r2SCAN+rVV10 run on α-In2Se3-type AlGaSeTe2 monolayer, atomic planes Te/Al/Se/Ga/Te from bottom to top, relaxed starting from the polar arrangement, bottom metal 4-fold, top metal 6-fold coordinated (remark: not checked against measurements; the polar form is unstable; another form is lower than the polar one) finished: Al–Se distance at Al with 4 neighbours = 2.31 angstrom, Al–Te distance at Al with 4 neighbours = 2.65 angstrom, Ga–Te distance at Ga with 6 neighbours = 2.70 angstrom, Ga–Se distance at Ga with 6 neighbours = 2.81 angstrom